{"compound": "sapphire (Al2O3)", "system": "O-Y pair (O_i–Y_Al), charge -1, spin 1/2, about C1 symmetry, nucleus: Al with 6 O at 1.84 to 2.02 Å, 1.84 Å from the atom with the most spin", "method": "HSE06 hybrid DFT", "remark": "this charge is never the stable one; the isotropic part lacks core polarization", "²⁷Al Fermi contact coupling A_iso [MHz]": -17.6, "²⁷Al anisotropic hyperfine constant b (A∥ = a + 2b) [MHz]": 1.02}
{"compound": "amorphous In-Ga oxide (In:Ga = 1:2)", "system": "Ga atom (bonded to 4 O; 3.54 Å from the defect) at interstitial H (charge -1; as H on metal; nearest metals In at 1.8 Å, In at 2.0 Å, Ga at 2.7 Å, Ga at 2.9 Å and Ga at 3.0 Å)", "method": "r2SCAN meta-GGA", "remark": "not checked against measurements; a learned potential made the glass; usually not the lowest form at this charge; without the cell's charged background, about 0.2 eV higher per unit of positive charge; with the core hole its sign may differ", "initial-state Ga 1s core-level shift (CLS) from the mean Ga binding energy in the defect-free film [eV]": -0.28, "ΔEB(Ga 1s, initial state) with respect to the same site in the defect-free cell [eV]": -0.20}
{"compound": "thermal ALD of HfSi on Si-terminated HfSi(210) (axes b < c < a) from Hf(N(CH3)2)3Cp, then Si2H6", "system": "doses: 10 Pa for 2 s then 100 Pa for 10 s, with 5 s purges", "method": "a mean-field microkinetic model on optB88-vdW//rev-vdW-DF2 (worse than guessing on published processes)", "remark": "this model missed its lab check; the model has no sink for the precursor's carbon, so any that stays limits growth; no growth of HfSi, with solid SiC favoured; that may be false, as this functional puts deposition too far uphill", "net per-cycle Hf growth at 200 °C [atoms/nm²]": 0.00, "net per-cycle Si growth at 200 °C [atoms/nm²]": 0.00, "net per-cycle Hf growth at 300 °C [atoms/nm²]": 0.00, "net per-cycle Si growth at 300 °C [atoms/nm²]": 0.00, "net per-cycle Hf growth at 400 °C [atoms/nm²]": 0.00, "net per-cycle Si growth at 400 °C [atoms/nm²]": 0.00}
{"compound": "monoclinic ZrO2", "space_group": "P2_1/c", "system": "vacancy-Y pair (V_O–Y_Zr), O site (3 × Zr, 2.05–2.16 Å), q = -1", "method": "r2SCAN meta-GGA", "remark": "the vacancy's electrons may be shared out unevenly", "average partial charge from Bader analysis of 2 oxygen atoms 3.6 Å away from the defect center [e]": -1.35, "Bader effective charge of an individual Zr atom at a distance of 4.1 Å from the defect center [e]": 2.65}
{"compound": "clean bixbyite-type In2O3(111)", "system": "etch step F2(g) → F (on 1 In and 1 O) + F (on 2 In), with the surface's In-O parted (F2 breaking its F-F bond), simulation box with 1.78 nm² in-plane area", "method": "r²SCAN+rVV10", "remark": "not checked against measurements", "adsorption energy ΔE_ads of the unreacted species (more negative = more strongly bound) [eV]": -0.46, "energy change on forming the product from the separated reactants [eV]": -2.99, "energy of the same dissociation from the separated reactants to its lowest product found, which may be bonded otherwise than in the equation [eV]": -3.16}
{"compound": "AlNb3", "space_group": "Pm-3n", "system": "free-standing (110) slab, 0.64 nm thick,, 7 atomic planes, both surfaces ending in Nb 0.92 Å above the adjacent Al plane as cut", "method": "PBEsol + non-self-consistent spin-orbit coupling on rescaled r²SCAN geometries", "density of states at the Fermi level [states/(eV atom)]": 0.888}
{"compound": "aqueous cleavage of the Si-H bond of Si-H at a corner of a ten-atom cage cut from silicon and capped with H, as on a (111) face (a cluster model of silicon) by water (helped by H3PO4)", "system": "3 extra explicit H2O, [etchant] = 1 M, associative pathway", "method": "LC-ωPBE-D3(BJ)/SMD//B3LYP-D4", "remark": "this method missed its lab check; the change with temperature is unreliable", "log10 of the Eyring rate constant per bond (s⁻¹) at 80 °C and 1 M etchant": -12.9, "log10 of the Eyring rate constant per bond (s⁻¹) at 160 °C and 1 M etchant": -10.2}
{"compound": "bare tetragonal SrTiO3(001), SrO-ended", "system": "ordered monolayer of the sulfonic acid C8H18O3S (R-SO3H → RSO3* + H*, R = octyl, H* on a surface anion), surface density 2.2 molecules per nm², 2 in each cell", "method": "rev-vdW-DF2", "remark": "this kind of calculation missed its lab check; such changes were mostly too negative", "work function shift ΔΦ on coating (vacuum-level step, excluding band bending) [eV]": 1.24}
{"compound": "one Si atom on defective freestanding ML 1H-WS2 (single S vacancy in the top plane)", "system": "translocation transition state", "method": "r²SCAN+rVV10", "remark": "bonds of the sheet break open", "calculated occupied–unoccupied gap at the Brillouin-zone centre (80-atom periodic sheet) [eV]": 0.47}
{"compound": "NbN", "space_group": "P-6m2", "system": "Ge replacing N (Ge_N), chemical-potential range limited by precipitation of the pure elements or by vacancies forming spontaneously, without other compounds as competing phases", "method": "optB86b-vdW on r²SCAN geometries", "remark": "not checked against measurements", "solution energy of Ge under Nb-rich conditions, relative to bulk Ge [eV]": 3.78, "solution energy of Ge under N-rich conditions, relative to bulk Ge [eV]": 6.45}
{"compound": "bilayer of GaSe-type Ga2SSe (S-Ga-Ga-Se from the bottom) on PtSe2 midway between AbC AccA and AbC BaaB stacking", "system": "stacking listed bottom to top, anions in uppercase, layers strained to a common in-plane lattice constant", "method": "optB86b-vdW", "remark": "not checked against measurements", "electrostatic potential jump from the vacuum below to the vacuum above [mV]": 356.0}
{"compound": "Ag", "space_group": "Fm-3m", "system": "Pd on Ag's site at the coherent twin boundary on (111)", "method": "r²SCAN (VASP)", "ΔV_rel at a site remote from the fault plane [Å3]": -8.5}
{"compound": "SiH4* → SiH3* + H*, Ni/Si-terminated NiSi(111), 0.6 iPr-dad nm⁻² precoverage", "system": "1.54 nm² cell, iPr-dad: 1,4-diisopropyl-1,4-diazabutadiene", "method": "r²SCAN+rVV10//rev-vdW-DF2", "remark": "not checked against measurements", "reaction energy for separately adsorbed reactants and products [eV]": -1.48}
{"compound": "cleavage of SiH4* into SiH3* + H* on a tetragonal MoSi2(112) slab terminated by Si and pre-covered by 2.4 (CH3)3CN per nm²", "system": "slab area 1.65 × 10⁻¹⁴ cm² per cell", "method": "rev-vdW-DF2", "remark": "not checked against measurements", "reaction energy for separately adsorbed reactants and products [eV]": -0.80}
{"compound": "the aqueous cleavage of the Si-O bond of Si(NH2)3-OSiH3 (a cluster model of silicon oxynitride) by two HF", "system": "3 further explicit waters, etchant at 1 mol/L, its parts already together, associative path", "method": "ωB97M-V/SMD//B3LYP-D4", "remark": "this method missed its lab check", "electronic energy of INT3 (adduct) relative to the separated reactants [kJ mol⁻¹]": -199.5, "electronic energy of the fourth transition state (Si–O bond breaking) with respect to the isolated reactants [kJ mol⁻¹]": -116.4, "E_elec(PC) rel. to isolated reactants [kJ mol⁻¹]": -162.0}
{"compound": "reactant complex (RC) for the ligand-exchange reaction MoBr4 + SiH3N(CH3)2 → Mo(N(CH3)2)Br3 + SiH3Br in the gas phase", "system": "multiplicity = 3", "method": "r²SCAN-D4//ωB97X-D3(BJ)", "remark": "not checked against measurements", "relative enthalpy ΔH at 298 K (isolated reactants taken as zero) [kJ mol⁻¹]": -58.9}
{"compound": "the reaction ZrCpCl3* + AlCl3* → ZrCpCl2* + AlCl4* on Al-terminated D023-ZrAl3(110)", "method": "harmonic transition-state theory on RPBE//rev-vdW-DF2", "remark": "further bonds break past the saddle", "log10 of the forward rate constant in s⁻¹ at 200 °C, per site at unit coverages": 4.1, "log10 of the forward rate constant in s⁻¹ at 300 °C, per site at unit coverages": 5.5, "log10 of the forward rate constant in s⁻¹ at 400 °C, per site at unit coverages": 6.4, "log10 of the reverse rate constant in s⁻¹ at 300 °C, per site at unit coverages": 4.8}
{"compound": "beta-Si3N4", "system": "O-Hf pair (O_N–Hf_Si), charge 0, spin 1/2, on the N site with 3 Si at a mean 1.73 Å, about Cs symmetry, nucleus: Hf with 4 N at 1.99 to 2.61 Å and 1 O at 2.08 Å, part of the defect and with the most spin", "method": "PBEsol on HSE06 geometries", "remark": "hardly checked against measurements for such a metal; this charge is never the stable one; the orbital term is left out, and may be large; the isotropic part lacks core polarization", "isotropic hyperfine coupling constant of ¹⁷⁷Hf [MHz]": 13.7, "dipolar ¹⁷⁷Hf hyperfine coupling constant T (A∥ = a_iso + 2T) [MHz]": 13.1}
{"compound": "[Ge(C3H2O4)(H2O)] in aqueous solution", "system": "trigonal pyramidal, singlet, ligand bound by 2 carboxyl O; ligand, in any protonation state: malonate", "method": "ωB97M-V/SMD//B3LYP-D4 with 12 explicit outer waters", "total IAO charge on the outer water molecules [e]": 0.04}
{"compound": "MgZnO2 (Pmc21) with 12.5% of the Zn sites occupied by Mo (2.6×10²¹ cm⁻³)", "system": "ordered alloy, periodic neutral dopants, undoped r2SCAN lattice parameters, site sym. m, w/o SOC", "method": "TASK on r²SCAN geometries", "remark": "not checked against measurements; the host is distorted throughout the cell; another form is close in energy, and other methods may prefer it", "total spin moment per impurity [μ_B]": 2, "site-projected magnetic moment of Mo [μ_B]": 1.75, "magnetic moment on the atoms neighboring Mo [μ_B]": 0.02}
{"compound": "reaction RuH(PF3)2* → RuH(PF3)* + PF3* on the Ru/Si termination of CsCl-type RuSi(110) precovered by Si at 12.3 per nm²", "system": "slab area 0.97 × 10⁻¹⁴ cm² per cell", "method": "r²SCAN+rVV10//rev-vdW-DF2", "remark": "this method puts whole depositions too far uphill; the surface itself rearranges", "reaction energy for separately adsorbed reactants and products [eV]": 0.28}
{"compound": "SiH2Cl2 adsorbed on the Si-terminated (10-12) face of NbSi2 after preadsorption of 3.9 N(CH3)2 species per nm²", "system": "slab area 1.53 × 10⁻¹⁴ cm² per cell", "method": "rev-vdW-DF2", "remark": "a rough estimate, and no saddle; the path's top lies elsewhere", "penetration barrier through the adlayer, relative to the gas-phase molecule [eV]": 0.24}
{"compound": "dissociation of adsorbed PH2 into PH* and H* on Al-terminated NiAl(100)", "method": "rev-vdW-DF2", "remark": "not checked against measurements", "reaction energy for separately adsorbed reactants and products [eV]": -0.83}
{"compound": "zircon-type HfSiO4", "system": "Ni replacing Hf (Ni_Hf), charge 0, spin 1, about C1 symmetry, nucleus: O with 1 Si at 1.63 Å, 1 Hf at 2.06 Å and 1 Ni at 2.14 Å, 2.14 Å from the atom with the most spin", "method": "r²SCAN on HSE06 geometries", "site spin magnetisation (Voronoi-cell integration) [electrons]": 0.041}
{"compound": "Cu", "space_group": "Fm-3m", "system": "Ni_Cu-B_i pair, supercell with 108 lattice sites", "method": "RPBE on rescaled r²SCAN geometries", "remark": "not checked against measurements; the lone B has another site of nearly the same energy", "Eb of the most stable configuration found (Eb > 0 for attraction) [eV]": 0.441}
{"compound": "•N≡Si2Al dangling bond with an added F, near the interface of Si3N4 on polar-face Al0.25Ga0.75N", "system": "within amorphous Si3N4, 1.1 Å from interface 1 (Al0.25Ga0.75N (0001), metal face, against Si3N4)", "method": "TASK", "remark": "one site in one model; one charge is only metastable; the glass itself may hold the carrier; a lower structure may be missing; the passivant doesn't stay bonded at the defect; the defect moves or rebonds away from this site; a nearby site is lower; a lower state of another sort isn't counted; the same calculation in HSE06 missed its lab check", "trap energy ET − EV for the 0/-1 transition, with respect to the Al0.25Ga0.75N valence band [eV]": 0.33}
{"compound": "SiH2Cl2(ads) → SiH2Cl(ads) + Cl(ads) on C54 TiSi2(111) (Si termination, CH3CH(CH3)O precoverage 4.4 nm⁻²)", "system": "slab area 1.36 × 10⁻¹⁴ cm² per cell", "method": "harmonic transition-state theory on optB88-vdW//rev-vdW-DF2", "remark": "the same calculation in rev-vdW-DF2 missed its lab check on clean surfaces' barriers; the layer has a lower arrangement that the search missed; the surface itself rearranges; counts from the reactant's rearranged layer; the top may be too high, as its layer is in a higher form than the reactant's; the search may have missed a lower arrangement of the layer; getting through the layer probably has a higher barrier", "log10(reaction probability per collision from the gas) at 300 °C, site blocking by the layer ignored": -13.8}
{"compound": "InGaZnO4 (amorphous, low density, 5.53 g/cm³)", "system": "O atom (bonded to 1 In, 1 Ga and 2 Zn; 2.84 Å from the defect) at an O vacancy with one H 2.6 Å away (charge -1; as H on metal; the missing O was bonded to 2 In and 1 Zn; the metals nearest to the vacant site are In at 1.5 Å, In at 1.9 Å, Zn at 3.3 Å, Zn at 3.4 Å and Zn at 3.5 Å)", "method": "HSE06 on r²SCAN geometries", "remark": "such values missed their lab check; a learned potential made the glass; the structure isn't a minimum in HSE06; metals trap two of the electrons, and in HSE06 such forms are almost never as stable as charge +1; the sign means little, as η is near 1", "¹⁷O quadrupolar coupling constant C_Q [MHz]": -2.32}
{"compound": "otherwise H-covered Si0.5Ge0.5(001)-2×1", "system": "band of the rock of GeH3 bonded to Si (mixed with the motion of the slab's own bonds; 4 modes per cell) at the reacting site after the step Ge2H6(g) → GeH3* + GeH3* (at the two atoms of one dimer (bare Si and bare Si)), 2.5 nm² cell", "method": "DFT (PBEsol)", "remark": "not checked against measurements; the product may have lower forms", "out-of-plane IR intensity per cell [km/mol]": 0.7}
{"compound": "a bilayer of GaSe-type GaInS2 (S-Ga-In-S from the bottom) on SnS2 in AbC AbbA stacking", "system": "sites lettered from the bottom, anions in capitals, strained to a common lattice", "method": "optB86b-vdW", "remark": "not checked against measurements", "valence-band maximum (VBM) vs. vacuum above the slab [eV]": -6.654, "E_CBM − E_vac (top side) [eV]": -5.744}
{"compound": "α-cristobalite SiO2(101) with 4.9 single silanols per nm²", "system": "band of the bend of OH bonded to Si and Y (one mode per cell) at the reacting site after the step Y-O-H* + HfCl4 → Y-O-HfCl3* + HCl (earlier: YCp3 binds at O-H and loses Cp as CpH, then H2O replaces the grafted group's Cp with OH, releasing CpH (twice)), 1.6 nm² cell", "method": "DFT (PBEsol)", "remark": "not checked against measurements; another conformer than in r2SCAN+rVV10; one OH had gained or lost an atom beforehand, which the equation doesn't show; the product may have lower forms; rough, from few k-points", "in-plane infrared intensity Ix + Iy per cell [km/mol]": 5.9}
{"compound": "ScAl3", "space_group": "Pm-3m", "system": "vacancy-assisted Cd migration, Al-site species + V_Al pair, chemical-potential range cut off by elemental precipitation or spontaneous vacancies, stability against other compounds not imposed", "method": "optB86b-vdW on r²SCAN geometries", "remark": "the same calculation in r2SCAN missed its lab check; diffusion in real samples may be far faster", "diffusion activation energy at the equilibrium vacancy concentration under Al-rich conditions [eV]": 2.38, "diffusion activation energy at the equilibrium vacancy concentration under Sc-rich conditions [eV]": 1.74}